DFT results

Formula  Symmetry  Case  Theory  Remark  Result  expt.
monoclinic GaSBr  No. 12  -  vdW-DF-C09  -  lowest optical phonon at the zone centre (negative if imaginary) 43.49 cm⁻¹  -
rhombohedral CdB2TiO6  No. 148  -  r2SCAN  -  volume 10.1 Å³/atom  -
L12 Ni3Ge  No. 221  +1.6% uniaxial strain along [111], other dimensions held  PBEsol  without LO-TO splitting  highest zone-center phonon frequency 294 cm-1  -
Cu2ZnGeTe4  I-4  +0.5% biaxial strain in the (110) plane  r2SCAN  -  lowest optical phonon at the zone centre (negative if imaginary) 56.94 cm⁻¹  -
trigonal HfSn3S3Se5  No. 156  -  r2SCAN-L  doubtful: it includes the strain energy of another functional's geometry  formation energy -0.73 eV/atom  -
monoclinic calcium monoaluminate  No. 11  +1.6% biaxial strain in the (001) plane, other dimensions held  PBEsol  -  lowest optical phonon at the zone centre (negative if imaginary) 136.1 cm⁻¹  -
orthorhombic NaPSSe2  No. 71  -  r2SCAN+SOC  -  formation energy -0.52 eV/atom  -
rhombohedral ordered Ba0.5Sr0.5SeO3  No. 148  +1.5% uniaxial strain along [1-100]  HSE06  -  theoretical smallest direct gap 5.927 eV  -
monoclinic BAl4Sb5  No. 8  -  r2SCAN  -  mean distance from the B site to its 4 nearest neighbours 2.383 Å  -
tetragonal Ti3HfCN3  No. 99  -  r2SCAN  -  formation energy -1.72 eV/atom  -
BeHgZn2S4  R3m  +1.5% uniaxial strain along [1-100], other dimensions held  r2SCAN  -  mean distance to the nearest neighbour 2.272 Å; shortest distance from S to its first shell of neighbours 2.082 Å; longest distance from S to its first shell of neighbours 2.532 Å  -
trigonal SrMg2H6  No. 162  -0.75% biaxial strain in the (11-20) plane  HSE06  -  theoretical smallest direct gap 4.024 eV; energy relative to the unstrained cell 0.312 meV/atom; mean in-plane stress, positive in tension -0.515 GPa  -
trigonal NbReS3Se  No. 156  -  r2SCAN+D3(BJ)  without LO-TO splitting  highest zone-center phonon frequency 408 cm-1  -
Cu3SbTe4  I-42m  -  r2SCAN+SOC  -  density of states within about 0.2 eV of the Fermi level 0.273 states/eV per atom  -
monoclinic CsGaSe2  No. 15  at 1 GPa  PBEsol  -  lowest optical phonon at the zone centre (negative if imaginary) 30.52 cm⁻¹; mean electronic relative permittivity 4.909; long-wavelength refractive index (mean over directions) 2.216  -
wurtzite MgSe  P63mc  +2.4% biaxial strain in the (10-10) plane, other dimensions held  LDA  -  theoretical band gap 2.20 eV  unstrained MgSe (zinc blende, F-43m): band gap = 4.05 eV (300 K)
rhombohedral tungsten(IV) telluride  No. 160  -1.5% biaxial strain in the (0001) plane  LDA  -  theoretical band gap 0.90 eV  WTe2 (1T', 6-layer polytype): band gap = 0.06 eV (quantum spin Hall monolayer on bilayer graphene/6H-SiC, scanning tunneling spectroscopy)
orthorhombic Y3Ag2  No. 65  -  r2SCAN  -  density 5.992 g/cm³; mean distance to the nearest neighbour 2.930 Å; lattice constant a 4.889 Å; lattice constant b 14.54 Å; lattice constant c 3.761 Å; mean distance from the Ag site to its 9 nearest neighbours 3.058 Å  -
monoclinic Zr5Te  No. 12  -  HSE06  doubtful: it relaxed to a cell whose proportions differ from the given one's by over 8%  density of states within about 0.2 eV of the Fermi level 0.671 states/eV per atom  -
rhombohedral Sc4PdNi2Cu  No. 166  -  PBEsol  -  lowest optical phonon at the zone centre (negative if imaginary) 75.36 cm⁻¹  -
monoclinic MgNb2S6  No. 12  -  PBEsol  doubtful  static dielectric constant 17.2  -
orthorhombic CaFeOS  No. 36  on the lattice of CaCoOS  PBEsol  -  density of states within about 0.4 eV of the Fermi level 0.590 states/eV per atom; highest zone-centre vibration of the computed cell 577.5 cm⁻¹; largest spin moment on one atom 2.531 μB  -
tetragonal V2WRh  No. 123  on the lattice of Ti2WRh  r2SCAN  doubtful  resistivity from phonons at 300 K (in the basal plane) 125.8 μΩ cm; resistivity from phonons at 300 K (along c) 179.3 μΩ cm; electron-phonon coupling constant λ 2.062; electrons' mean free path at 300 K 0.963 nm  -
trigonal Sc3SbBi2  No. 164  -  LDA  without LO-TO splitting  highest zone-center phonon frequency 232 cm-1  -